Compound & Space group & Theory & Bulk modulus K [GPa] \\
\hline
Hf$_{5}$Zr$_{3}$C$_{2}$N$_{6}$ & Pm & PET-OMAD-S (machine-learned potential) & 246 \\